Simulation summary

adsorbed layer of F atoms on Co/Si-terminated CoSi2(110), 1.21 nm² surface supercell by r2SCAN+rVV10//rev-vdW-DF2 (remark: not checked against measurements) → mean energy of formation per adsorbate from F2(g) at 0.8 per nm² -4.12 eV, mean energy of formation per adsorbate from F2(g) at 2.5 per nm² -4.18 eV
In-Ga-Zn oxide (amorphous, 1:1:2 metal atomic ratio), Ga atom (bonded to 4 O; 4.00 Å from the defect) at an O vacancy holding two H (charge 0; as two H on metals; the missing O was bonded to 3 In and 1 Zn; nearest metals In at 2.1 Å, Zn at 2.3 Å, In at 2.5 Å, In at 2.6 Å and Zn at 3.4 Å) by r²SCAN (remark: not checked against measurements; a learned potential made the glass; includes a lasting rearrangement of the glass; with the core hole its sign may differ) → initial-state Ga 1s core-level binding energy shift relative to the Ga average in the defect-free film 0.06 eV, initial-state Ga 1s core-level shift (CLS) from the same atom's binding energy in the pristine structure 0.17 eV
Ir(111) with adsorbed CH2CO by detailed balance with unit sticking on r2SCAN+rVV10//rev-vdW-DF2 (remark: the same calculation in rev-vdW-DF2 missed its lab check on binding energies) → log10 of the rate constant for desorption in s⁻¹ at 200 °C -4.2, log10 of the rate constant for desorption in s⁻¹ at 300 °C -0.3, log10 of the rate constant for desorption in s⁻¹ at 400 °C 2.4
rhombohedral IGZO (No. 160), Zr dopant on a Ga site, ordered structure, +1 charge state, defect concentration 1×10²⁰ cm⁻³, electron-phonon scattering neglected by HSE06 (partly with r2SCAN force constants) + T-matrix and Boltzmann transport (remark: the same calculation in r2SCAN missed its lab check on dopants that give free carriers; the defect's scattering is probably a little low; the real, disordered material conducts heat much less well) → average rate of phonon scattering by defects at 0.5 THz 0.0044 ns⁻¹, average rate of phonon scattering by defects at 1 THz 0.075 ns⁻¹, average rate of phonon scattering by defects at 1.5 THz 0.42 ns⁻¹, average rate of phonon scattering by defects at 2 THz 1.6 ns⁻¹, average rate of phonon scattering by defects at 3 THz 36 ns⁻¹, average rate of phonon scattering by defects at 4 THz 30 ns⁻¹
surface reaction CCHCHCHCHCC_ads → CCHCHCCHCC_ads + H_ads on single-crystal Ru(10-15) by optB88-vdW//rev-vdW-DF2 (remark: the same calculation in rev-vdW-DF2 missed its lab check) → activation energy (E_a) relative to the adsorbed reactant state 0.70 eV
Mg-Si co-doped wurtzite AlN with 8.33% Mg and 8.33% Si on the cation sites, (0001) thin film under 0% biaxial strain, one quasirandom Al40Mg4Si4N48 supercell by GGA-PBEsol (remark: the same calculation in r2SCAN+rVV10 missed its lab check) → basal-plane high-frequency permittivity ε_∞,11, 3 ∥ c 4.58, high-frequency dielectric constant parallel to the c axis 4.82
hexagonal titanium (No. 194), vacancy-mediated Si diffusion, substitutional on the Ti site, paired with V_Ti by r²SCAN (remark: not checked against measurements) → activation energy for migration within the (001) plane 1.18 eV, upper-bound activation energy for migration in three dimensions 1.56 eV, highest saddle-point energy for solute jumps, relative to the most stable solute–vacancy pair 1.18 eV, vacancy–solute binding energy, positive for attraction 0.11 eV
amorphous MoO3 slab with a surface OH density of 4.1 per nm², modeling the native oxide on molybdenum, reaction O-H* + HfCp2Cl2 → O-Hf(C5H5)2Cl* + HCl (HfCp2Cl2 = dichlorobis(cyclopentadienyl)hafnium), 1.46 nm² surface unit cell by rev-vdW-DF2//r2SCAN+rVV10 (remark: not checked against measurements; one patch of a glass that a learned potential made) → reaction energy from the separated reactants to the separated products -0.55 eV
isolated Cr⁰–Cu⁰ atom pair, lowest electronic state found, classical scattering, repulsive part of the potential, vs. center-of-mass energy by scalar-relativistic ωB97M-V (remark: not checked against measurements) → MTCS at 100 eV 3.25 Å², MTCS at 300 eV 1.97 Å², MTCS at 1000 eV 1.05 Å², MTCS at 3000 eV 0.552 Å²
In-Ga-Zn oxide (amorphous, 2:3:1 metal atomic ratio), Ga atom (bonded to 5 O; 3.59 Å from the defect) at an O vacancy holding one H (charge -1; as H on metal; the missing O was bonded to 1 In and 2 Ga; nearest metals Ga at 1.6 Å, Ga at 2.2 Å, In at 2.5 Å, Ga at 2.7 Å and Ga at 3.5 Å) by HSE06 on r2SCAN geometries (remark: such values missed their lab check; a learned potential made the glass; it may ionize in a larger cell; metals trap two of the electrons, and in HSE06 such forms are almost never as stable as charge +1) → nuclear quadrupole coupling constant C_Q of ⁷¹Ga -21.6 MHz
V_O in TiN(001)/m-HfO2(010)/TiN(001) with 3.7×10¹⁴ cm⁻² extra O, monoclinic HfO2 region, 9.2 Å away from the last atomic plane of the electrode at interface 2, bonded to 3×Hf, 9.4×10¹³ cm⁻² by HSE (remark: one site in one model; another charge is nearly as low) → ΔN_Bader of the electrode due to the defect (positive for electrons gained) 1.18, nearest Hf-Hf distance spanning the vacancy 3.67 Å
clean Si(001)-2×1, with its top three layers of Ge, reaction SiH3CH3(g) → SiH2CH3* + H* (dissociative adsorption) at the two atoms of one dimer (bare Ge and bare Ge), 2.36 nm² cell by transition-state theory on rev-vdW-DF2//r2SCAN+rVV10 (remark: r2SCAN+rVV10 missed its lab check on barriers) → log10(k/s⁻¹) from the adsorbed state at 800 °C 9.5, log10(k/s⁻¹) from the adsorbed state at 1000 °C 10.0
HfO2 doped with 6.25% Mo (cation-site basis) in the polar orthorhombic Pca2_1 phase, with 3.12% cation vacancies (cation-site basis) as charge compensation, unstressed, one Hf29Mo2O64 special quasi-random structure, single-domain, long axis labelled 1, positive 3 along the polarization relative to the fluorite parent phase by LDA (remark: not checked against measurements) → d33 -2.7 pm/V, d31 -2.7 pm/V, d32 -1.5 pm/V, d15 -2.1 pm/V, d24 7.1 pm/V, d33,f of a substrate-clamped film along the c axis -4.07 pm/V
Au (Fm-3m), free-standing 0.87 nm diameter [100] nanowire, 14 atoms per repeat by RPBE on rescaled r2SCAN geometries (remark: not checked against measurements; partly reconstructed from the ideal cut) → energy per atom relative to the bulk crystal at 0 K 0.384 eV/atom, excess energy per unit nominal surface area at 0 K 0.74 J/m2
CH3CNCH3* → CH3NCCH2* + H* step on the Si-terminated IrSi(011) slab (axes b < a < c) by harmonic transition-state theory on optB88-vdW//rev-vdW-DF2 (remark: the same calculation in rev-vdW-DF2 missed its lab check on barriers) → 200 °C forward rate constant, log10(k/s⁻¹) 0.4, 300 °C forward rate constant, log10(k/s⁻¹) 2.5, 400 °C forward rate constant, log10(k/s⁻¹) 4.0, lg(k_rev/s⁻¹) at 300 °C, site-normalised, unit coverages 6.5
bare Cu(111), reaction HfCl4 → HfCl3* + Cl* at a full inhibitor layer of butyl(dimethylamino)dimethylsilane (bound by SiMe2(nBu)(NMe2) → SiC8H20N* + ½ H2; 1.3 per nm²), 1.48 nm² cell by optB88-vdW//r2SCAN+rVV10 (remark: not checked against measurements) → adsorbed-product state energy with respect to the isolated reactants -0.61 eV
aqueous cleavage of the Si-O bond of Si(OH)3-OSi(OH)3 (a cluster model of SiO2) by water (helped by NH4⁺), microsolvated by 3 extra waters, 1 mol/L etchant, associative route by ωB97M-V/SMD//B3LYP-D4 (remark: this method missed its lab check) → ΔG(separated reactants → product complex) at 25 °C 27.1 kJ/mol
reaction between 1 mol of MoO2I2 gas and 3/2 mol of HCHO gas giving 1 mol of solid Mo, 3/2 mol of CO2 gas, 1/2 mol of H2O gas and 2 mol of HI gas by r2SCAN+rVV10//rev-vdW-DF2 (remark: this method missed its lab check, putting depositions too far uphill) → E_elec(products) − E_elec(reactants) -0.02 eV, free energy of reaction, ΔG_r, at 200 °C and a partial pressure of 1 bar for each gas -0.89 eV, free energy of reaction, ΔG_r, at 300 °C and a partial pressure of 1 bar for each gas -1.05 eV, free energy of reaction, ΔG_r, at 400 °C and a partial pressure of 1 bar for each gas -1.21 eV
H-terminated GaN(0001) apart from the reaction site, reaction H2(g) + Cl* → H* + HCl(g) (exchange with a surface group; the molecule's H atom bonds to the surface group's Cl atom, and the rest of the molecule stays on the surface) at a surface Ga atom, three out of four top-layer atoms carry H, as does an Ga next to the site, 1.05 nm² simulation cell by RPBE//r2SCAN+rVV10 (remark: not checked against measurements) → energy of adsorption before reaction, with negative values for bound states 0.02 eV, reaction energy from separated reactants to separated products 0.85 eV
interstitial B solute at the (011) twin interface in NiSi with the MnP structure, 1.51 at/nm² of solute by GGA-PBEsol (remark: not checked against measurements) → energy of segregation from the same kind of site in bulk NiSi to the most stable site (negative if bound) -0.37 eV
entrance-channel complex of the gas-phase MoO2Br2 + HCOOH → MoO2(HCOO)Br + HBr protolysis, singlet state by ωB97X-D3(BJ) → d(H–Br) for the bond formed by the reaction 4.15 Å, Mayer bond order of the H–Br bond formed in the reaction 0.00
isolated Co⁰–Te⁰ atom pair, lowest state identified, spin-unrestricted SCF by scalar-relativistic r2SCAN → ⟨S²⟩ at 2.2 Å 3.78
w-AlN:La with La at 16.7% of cation sites, (0001) film, -1% biaxial strain, Al40La8N48 SQS cell, homogeneous polarization switching via the h-BN-like structure by r²SCAN (remark: the same calculation in r2SCAN+rVV10 missed its lab check; real films switch at far lower fields) → forward-switching intrinsic E_c, from the steepest gradient of the energy–polarization path 46.4 MV/cm, theoretical intrinsic coercivity from the steepest slope of the polarization-reversal path, backward 46.0 MV/cm
tetragonal TlCu2Se2 (No. 139), structure optimized with r2SCAN by HSE → Sharvin conductance per unit area through the (001) plane 0.156 ×10¹⁵ S/m², Sharvin conductance per unit area through the (100) plane 0.391 ×10¹⁵ S/m², Sharvin conductance per unit area through the (110) plane 0.384 ×10¹⁵ S/m², Sharvin conductance per unit area through the (101) plane 0.380 ×10¹⁵ S/m², Sharvin conductance per unit area through the (111) plane 0.380 ×10¹⁵ S/m²